First-principles data

According to PBE0-D3(BJ) on r2SCAN+rVV10 geometries, one CO2 molecule in amorphous SiO₂ network (at one cell's bottleneck, in a ring of 9 Si and 9 O atoms, centred 2.2 Å from the nearest atom of the undisturbed glass, closest contact C to O 2.49 Å) (remark: not checked against measurements; a learned potential made the glass) has an energy barrier for permeation from the gas phase to the highest saddle point on the most favourable path through the glass of 0.61 eV and a migration energy Em (deepest site to the peak of the lowest-barrier path across the glass) of 1.03 eV.
At the PBE0-D3(BJ) on r2SCAN+rVV10 geometries level, one triplet O2 molecule in Si₂₇C₁₈O₄₅H₅₄ model of porous organosilicate glass (SiCOH) with two methyls for every three silicon atoms (at one cell's bottleneck, centred 3 Å from the nearest atom of the undisturbed glass, closest contact O to H 2.84 Å) (remark: not checked against measurements; the glass is a bond-switching model; the search can miss sites where the gas takes an electron or reacts; a lower path may be missing; the top is approximate, as no saddle converged) shows an energy barrier for permeation from the gas phase to the highest saddle point on the most favourable path through the glass of -0.12 eV and a migration energy Em (deepest site to the peak of the lowest-barrier path across the glass) of 0.02 eV.
According to r2SCAN on r2SCAN+rVV10 geometries, one CO2 molecule in Si₃₂P₄O₇₄ supercell representing PSG with Si/P = 8 (remark: not checked against measurements; the glass is a bond-switching model; in some cells what the saddle joins is unconfirmed, or the barrier is only a lower bound for its path) has a median permeation activation energy EP (5 cells, maximum along the most favorable pathway through the glass, measured from the free gas) of 1.01 eV and a median diffusion barrier over 5 cells (highest point on the lowest-barrier path through the glass, relative to the lowest-energy site) of 1.19 eV.
According to rev-vdW-DF2 on r2SCAN+rVV10 geometries, one He atom in methyl-terminated OSG (SiCOH) with Me/Si ≈ 0.33 (Si₃₀C₁₀O₅₅H₃₀ cell) (at one cell's bottleneck, centred 1.97 Å from the nearest atom of the undisturbed glass, closest contact He to H 2.14 Å) (remark: not checked against measurements; the glass is a bond-switching model; what the saddle joins is unconfirmed; the top is approximate, as no saddle converged) has an energy barrier for permeation from the gas phase to the highest saddle point on the most favourable path through the glass of 0.14 eV and a migration energy Em (deepest site to the peak of the lowest-barrier path across the glass) of 0.19 eV.
According to r2SCAN+rVV10, one triplet O2 molecule in non-crystalline SiOCN with 11 atom % H (represented by Si₄₀O₄₀N₁₈C₁₀H₁₄) (at one cell's bottleneck, in a ring of 7 Si, 2 N and 5 O atoms, centred 1.73 Å from the nearest atom of the undisturbed glass, closest contact O to O 2.37 Å) (remark: not checked against measurements; the glass is a bond-switching model; the search can miss sites where the gas takes an electron or reacts) has an energy barrier for permeation from the gas phase to the highest saddle point on the most favourable path through the glass of 1.56 eV, a migration energy Em (deepest site to the peak of the lowest-barrier path across the glass) of 1.86 eV and a ZPE correction to the permeation barrier of 0.06 eV.
According to r2SCAN+rVV10, one Cl2 molecule in amorphous Si4O5N2 (at one cell's bottleneck, in a ring of 6 Si, 3 N and 3 O atoms, centred 1.85 Å from the nearest atom of the undisturbed glass, closest contact Cl to Si 2.66 Å) (remark: not checked against measurements; a learned potential made the glass; for the intact gas, which may also react with the glass) has an energy barrier for permeation from the gas phase to the highest saddle point on the most favourable path through the glass of 2.64 eV, a migration energy Em (deepest site to the peak of the lowest-barrier path across the glass) of 3.15 eV and a ZPE correction to the permeation barrier of 0.06 eV.
At the r2SCAN on r2SCAN+rVV10 geometries level, one He atom in a-SiN:H with 20 at.% H (Si₄₄N₆₂H₂₆ model) (at one cell's bottleneck, in a ring of 9 Si and 9 N atoms, centred 1.5 Å from the nearest atom of the undisturbed glass, closest contact He to H 1.73 Å) (remark: not checked against measurements; the glass is a bond-switching model) shows an energy barrier for permeation from the gas phase to the highest saddle point on the most favourable path through the glass of 0.51 eV and a migration energy Em (deepest site to the peak of the lowest-barrier path across the glass) of 0.44 eV.